{"compound": "amorphous In2O3", "system": "O atom (neighbours In at 2.07 Å (which has 4 O), In at 2.13 Å (4 O), In at 2.26 Å (5 O), In at 2.29 Å (5 O); 3.95 Å from the defect) at an O vacancy (charge +2; the missing O was bonded to 4 In; nearest metals In at 2.2 Å, In at 2.3 Å, In at 2.3 Å, In at 2.7 Å and In at 3.6 Å), 1 eV broadening, energy scale calibrated to ZnO's measured peak", "method": "r²SCAN with a full core hole", "remark": "such values missed their lab check; a learned potential made the glass; includes a lasting rearrangement of the glass", "leading-edge position of the O K-edge XAS at σ_abs = 0.25 Mb [eV]": 531.72, "E_centroid (O K-edge XAS, 528–548 eV) [eV]": 538.06, "O K-edge NEXAFS peak position (1st of 2) [eV]": 533.2, "energy of the 2nd of 2 peaks in the O K-edge XANES [eV]": 538.3}
{"compound": "zinc-blende CdS", "space_group": "F-43m", "system": "interstitial O", "method": "r²SCAN with HSE06 band edges", "remark": "a lower state may be missing; a charge may not be stable", "(0/2-) CTL above the VBM [eV]": 2.00, "(0/2-) CTL below the CBM [eV]": 0.10}
{"compound": "CH2CH2OH(ads) → CH2CHOH(ads) + H(ads) on the Ni(111) surface", "method": "optB88-vdW//rev-vdW-DF2", "remark": "not checked against measurements", "energy change of the surface reaction, each species adsorbed on its own [eV]": -0.18}
{"compound": "stack of MoSe2, WSe2 and WSe2 (bottom to top) in AbA BaB CbC stacking", "system": "sites lettered from the bottom, anions in capitals, strained to a common lattice", "method": "LDA", "remark": "not checked against measurements; the LDA lacks long-range dispersion", "interlayer adhesion energy per interface [meV/Å²]": 13.00}
{"compound": "gaseous SiF2Cl", "system": "name: chlorodifluorosilyl radical", "method": "binary-encounter-Bethe (BEB) theory on Hartree-Fock orbitals with an ωB97M-V threshold", "remark": "not checked against measurements", "energy of the electron-impact ionisation cross-section maximum [eV]": 89}
{"compound": "oxygen vacancy (V_O) in amorphous indium zinc oxide with In:Zn = 1:3", "system": "153-atom sample no. 2", "method": "HSE06 (relaxed in HSE06)", "remark": "a learned potential made the glass; not checked against measurements; the RPA puts such levels lower in energy", "(+2/0) charge transition level below the conduction band minimum, between the most stable site of each charge state [eV]": -0.53}
{"compound": "amorphous In-Ga-Zn oxide (In:Ga:Zn = 10:1:1)", "system": "O atom (neighbours Zn at 1.98 Å (which has 5 O), In at 2.19 Å (5 O), In at 2.24 Å (6 O), In at 2.37 Å (6 O); 2.38 Å from the defect) at an O vacancy (charge +2; the missing O was bonded to 2 In and 1 Zn; nearest metals In at 2.1 Å, Zn at 2.2 Å, In at 2.6 Å, In at 3.3 Å and In at 3.4 Å)", "method": "r²SCAN", "remark": "not checked against measurements; a learned potential made the glass; without the cell's charged background, about 0.2 eV higher per unit of positive charge; with the core hole its sign may differ", "ΔEB(O 1s, initial state) with respect to the pristine-film O average [eV]": -0.11, "O 1s BE shift (initial state only, same atom, defective minus pristine) [eV]": 0.58}
{"compound": "threefold-coordinated Si atom bonded to two N and one O, close to the Si2N2O/Si(001) interface", "system": "3.5 Å into the amorphous Si2N2O from interface 1, total charge 0, reaction: Si-H + HF → Si-F + H2", "method": "HISS", "remark": "one path at one site in one model; the products have a lower arrangement; not checked against measurements", "final-state energy EFS measured from the neutral passivated site and gas-phase HF at infinite separation [eV]": -0.38}
{"compound": "the Σ5 (430)/(100)[001] asymmetric tilt grain boundary in fcc Cu", "method": "r²SCAN", "remark": "this method missed its lab check", "GB energy [J/m^2]": 1.014, "excess volume divided by interface area, δV [Å]": 0.31}
{"compound": "cubic Mo", "space_group": "Im-3m", "system": "aluminum replacing molybdenum at the pure screw (1/2)⟨111⟩ dislocation, Burgers vector 1/2⟨111⟩, line along ⟨111⟩, one defect per 8.1 Å of line", "method": "r²SCAN on PBEsol geometries", "remark": "this method missed its lab check in other metals", "defect–dislocation binding energy, positive for attraction [eV]": 0.38}
{"compound": "wurtzite GaN", "space_group": "P6_3mc", "system": "point defect V_Ga, net spin 0 μB at charge +1 and 1 μB at charge 0, in a metastable form at charge 0", "method": "HSE", "remark": "the spin is unsure; may be a broken-symmetry spin state; such energies were too low in their lab check", "vertical photoluminescence energy for electron capture at charge +1 [eV]": 1.95, "Franck-Condon photoionization energy for electron release from charge 0 [eV]": 3.04, "vertical emission energy for radiative hole capture at charge state 0 [eV]": 0.17, "E_opt (vertical), hole photoionization to the valence band from charge +1 [eV]": 1.26}
{"compound": "loss of the CH3C(O)CHC(CH2)O ligand from adsorbed Rh(CH3C(O)CHC(CH2)O)(C2H4)2, giving Rh(C2H4)2* + CH3C(O)CHC(CH2)O*, on Rh(211)", "method": "harmonic transition-state theory on rev-vdW-DF2", "remark": "this method missed its lab check on barriers", "log₁₀ of the forward rate constant kf (s⁻¹) at 200 °C": 4.5, "log₁₀ of the forward rate constant kf (s⁻¹) at 300 °C": 6.1, "log₁₀ of the forward rate constant kf (s⁻¹) at 400 °C": 7.2}
{"compound": "SrTiO3–BaTiO3 perovskite superlattice with (110) orientation", "system": "3 and 1 cation planes in turn, stress-free, space group Pm, pseudocubic axes a ≤ b", "method": "PBEsol on r²SCAN+rVV10 geometries", "remark": "this method missed its lab check", "high-frequency dielectric constant along a": 6.16, "b-axis optical permittivity": 6.16, "high-frequency dielectric constant along c": 6.27}
{"compound": "Hf0.5Zr0.5O2 (Pca2₁) doped with Ti at 6.25% of the cation sublattice", "system": "(111) film at -2% biaxial strain, one quasi-random Hf15Zr15Ti2O64 cell", "method": "r²SCAN+rVV10", "mean Bader charge on Ti atoms [e]": 2.36, "mean Bader charge on Hf atoms [e]": 2.72, "mean Bader charge on Zr atoms [e]": 2.69, "mean Bader charge on O atoms [e]": -1.34}
{"compound": "amorphous Ga2O3", "system": "O atom (neighbours Ga at 1.84 Å (which has 4 O), Ga at 1.89 Å (6 O), Ga at 1.90 Å (5 O)), defect-free, quenched sample 4, 1 eV broadening, energy scale calibrated to ZnO's measured peak", "method": "r²SCAN with a full core hole", "remark": "not checked against measurements; a learned potential made the glass", "σ_peak (O K-edge absorption, 1st of 4 peaks) [Mb]": 1.19, "peak absorption cross section at the oxygen K edge (2nd peak out of 4) [Mb]": 0.83, "peak absorption cross section σ_peak at the oxygen K edge (3rd peak out of 4) [Mb]": 0.72, "O K-edge NEXAFS peak height (absolute cross section, 4th of 4 peaks) [Mb]": 0.63}
{"compound": "4H-SiC", "system": "point defect P_C, 4H polytype, quasi-cubic (k) C site, charge +1, no free-carrier scattering, 1e20 defects/cm³", "method": "HSE06 (partly with r²SCAN force constants) + T-matrix and Boltzmann transport", "remark": "the same calculation in r2SCAN missed its lab check on dopants that give free carriers; the defect's scattering is probably a little low", "in-plane (⊥ c) lattice thermal conductivity at 300 K [W/(m·K)]": 323, "κph(300 K) along c [W/(m·K)]": 282}
{"compound": "a-Hf2Si2O5N2", "system": "reaction Hf-N + HF → Hf-F + H-N of one molecule with one Hf-N bond, at one 2.12 Å bond picked for a low product, with the attacked Hf bonded to 3 N and 3 O, and the leaving N to 2 Si and 1 Hf at angles of 121° and 123° to the bond", "method": "r²SCAN+rVV10", "remark": "a learned potential made the glass", "calculated Eg (Γ point, unreacted cell without the molecule) [eV]": 3.14}
{"compound": "CO adsorbed on Si0.5Ge0.5(100)-(2×1), with one Cl on each dimer atom", "system": "coverage 0.82 per nm², intact", "method": "ωB97M-V//r²SCAN+rVV10", "remark": "not checked against measurements; one random arrangement of the alloy", "adsorption energy (negative if bound) [eV]": -0.11}
{"compound": "gaseous SiMe(OMe)3", "system": "name: trimethoxy(methyl)silane", "method": "binary-encounter-Bethe (BEB) theory on Hartree-Fock orbitals with an ωB97M-V threshold", "remark": "not checked against measurements", "Maxwellian-averaged ionization rate coefficient at an electron temperature of 2 eV [m³/s]": 1.9e-16, "Maxwellian-averaged ionization rate coefficient at an electron temperature of 3 eV [m³/s]": 2e-15, "Maxwellian-averaged ionization rate coefficient at an electron temperature of 5 eV [m³/s]": 1.6e-14, "Maxwellian-averaged ionization rate coefficient at an electron temperature of 10 eV [m³/s]": 1e-13}
{"compound": "non-crystalline Si3N4 with 4.3 surface NH2 and 4.3 surface NH per square nanometer", "system": "reaction C2H2N3* + H* → triazole at a full inhibitor layer of 1,2,4-triazole (bound by triazole + NH2* → C2H2N3* + NH3; 3.4 per nm²), 1.16 nm² cell", "method": "transition-state theory on r²SCAN+rVV10", "remark": "this method missed its lab check on layers' densities and losses; its edge-sharing tetrahedra may be unusually reactive; one patch of a glass that a learned potential made; the slab has a lower form", "Ea,des of the gaseous product at 250 °C (Arrhenius) [eV]": 1.96, "log10 of the frequency factor for desorption of the gaseous product in s⁻¹ at 250 °C": 18.0, "log10 of the first-order rate constant for desorption of the gaseous product in s⁻¹ at 250 °C": -0.8}
{"compound": "amorphous Ta2O5 with 4.7 OH/nm²", "system": "reaction MoF6 → MoF5* + F* (with one of the surface's O pulled off it and onto the Mo in the product's settled form), 1.27 nm² cell", "method": "r²SCAN+rVV10", "remark": "this method missed its lab check on barriers; one patch of a glass that a learned potential made; the slab has a lower form", "apparent barrier (transition state vs. separated reactants) [eV]": -1.03}
{"compound": "GaSb(110) surface without adsorbates", "system": "reaction Te (adatom) + Sb (top layer) → Te (top layer) + Sb (adatom) (an adatom's exchange into the top layer), 1.58 nm² cell", "method": "transition-state theory on RPBE//r²SCAN+rVV10", "remark": "not checked against measurements; a spin crossing wasn't calculated; a structure isn't fully relaxed; its electronic state is in doubt", "log10 of the rate coefficient in s⁻¹ for the barrier crossing out of an intermediate at 400 °C": 5.8, "log10 of the rate coefficient in s⁻¹ for the barrier crossing out of an intermediate at 550 °C": 7.0, "log10 of the rate coefficient in s⁻¹ for the barrier crossing out of an intermediate at 700 °C": 7.9}
{"compound": "Σ7 (21-30)[0001] symmetric tilt grain boundary in hcp Os", "method": "PBEsol + Landauer transport", "remark": "the same calculation in r2SCAN missed its lab check", "resistance–area product (RA) [fΩ m²]": 1.47, "mean probability of electron backscattering at the interface [%]": 63.3, "Landauer conductance divided by cross-sectional area [×10¹⁵ S/m²]": 0.4313}
{"compound": "clean NiSi(010) surface (indexed in Pnma with b as the shortest axis)", "system": "surface Ni atom (bonded to 4 Si, and to 2 C of the adsorbate; 0.2 Å above the adsorbate-free surface's top heavy atom) beside intact adsorbed CoCp(CO)2, coverage 0.89 per nm²", "method": "r²SCAN on r²SCAN+rVV10 geometries", "remark": "the thin slab distorts; the surface is metastable, as it has a lower form; partly dissociated, with a bond stretched by over 18%; a bond of the surface opens", "ground-state q_Bader(Ni) [e]": -0.31, "Bader charge of Ni with the core hole (hole charge included) [e]": 0.04}
{"compound": "amorphous InGaZnO4 (cooled at 270 K/ps)", "system": "O atom (bonded to 1 In and 2 Ga; 2.29 Å from the defect) at an O vacancy (charge +2; the missing O was bonded to 2 In and 1 Ga; nearest metals Ga at 2.1 Å, In at 2.4 Å, In at 2.8 Å, Ga at 3.5 Å and In at 3.8 Å)", "method": "r²SCAN", "remark": "such values missed their lab check; a learned potential made the glass; includes a lasting rearrangement of the glass", "¹⁷O C_Q [MHz]": 6.06, "electric-field-gradient (EFG) asymmetry η": 0.11}
{"compound": "amorphous In-Ga-Zn-O (In:Ga:Zn = 2:1:2)", "system": "O atom (bonded to 2 In, 1 Ga and 1 Zn; 3.74 Å from the defect) at an O vacancy holding one H (charge +1; as H on metal; the missing O was bonded to 1 In and 2 Ga; nearest metals Ga at 2.1 Å, Ga at 2.4 Å, In at 2.7 Å, Zn at 3.2 Å and Zn at 3.2 Å)", "method": "LAK on r²SCAN geometries", "remark": "such values missed their lab check; a learned potential made the glass", "¹⁷O C_Q [MHz]": -2.78}
{"compound": "V_O defect in the interface region of a-SiO2 on a-InGaZnO4", "system": "5.9 Å into the amorphous SiO2 from interface 2, total charge 0, reaction: Si-Si + H2O → Si-OH + H-Si", "method": "r²SCAN", "remark": "one path at one site in one model; only H's modes are counted; not checked against measurements", "ZPE correction to the forward barrier (H) [eV]": -0.145, "ZPE correction to the forward barrier (D) [eV]": -0.103, "ΔE_ZPE,rev (H) [eV]": -0.092, "zero-point contribution to the barrier of the back reaction with deuterium [eV]": -0.065, "reaction ZPE change, products minus reactants, with ¹H [eV]": -0.053, "ZPE correction to the reaction energy (D) [eV]": -0.038}
{"compound": "Si in place of one Rh atom 0.8 Å below the Si-terminated MnP-type RhSi(011) surface", "system": "axes b < a < c", "method": "RPBE on rescaled rev-vdW-DF2 geometries", "remark": "the same calculation in rev-vdW-DF2 missed its lab check on pure metals; metastable, as a structure with a displaced host atom lies lower; reference state: a whole plane shifted sideways, so it may depend on the slab's size", "energy of segregation from the corresponding site 3.3 Å deep to this site (negative if favorable) [eV]": -0.40}
{"compound": "F-atom loss on electron ionization of gaseous RhF(CO)3 (products: Rh(CO)3⁺ + F + 2 e⁻)", "method": "PBE0-D3(BJ)//ωB97X-D3(BJ)", "remark": "not checked against measurements", "thermodynamic threshold (T = 0 K) [eV]": 11.65}
{"compound": "amorphous In-Ga-Zn oxide (In:Ga:Zn = 3:1:1)", "system": "O atom (bonded to 3 In and 1 Zn; 3.58 Å from the defect) at interstitial H (charge -1; as a hydroxyl; nearest metals Zn at 2.5 Å, Ga at 2.5 Å, Zn at 2.5 Å, In at 2.6 Å and In at 2.8 Å)", "method": "r²SCAN", "remark": "such values missed their lab check; a learned potential made the glass; it may ionize in a larger cell; metals trap two of the electrons, and in HSE06 such forms are almost never as stable as charge +1; includes a lasting rearrangement of the glass; the sign means little, as η is near 1", "¹⁷O C_Q [MHz]": -2.46, "electric-field-gradient (EFG) asymmetry η": 0.98}
{"compound": "amorphous HfO2 with 6.7 OH per nm²", "system": "bis(dimethylamino)dimethylsilane adsorbed, 1.19 nm² cell, gas at 10 Pa", "method": "transition-state theory on optB88-vdW//r²SCAN+rVV10", "remark": "not checked against measurements; one patch of a glass that a learned potential made", "log10 of the fractional coverage of physisorbed or chemisorbed intact molecules in equilibrium with the gas at 250 °C, not counting reactions": -4.7}
{"compound": "CH3C(CH)C(CH2)(CH3)O(ads) on Ru(0001)", "method": "rev-vdW-DF2", "sum of net atomic Bader charges over the adsorbate [e]": -1.11, "adsorption-induced work function shift Δφ for a surface area of 1.02 nm² per adsorbate [eV]": -1.04, "upper end of the adsorbate's harmonic vibrational spectrum [cm⁻¹]": 3023}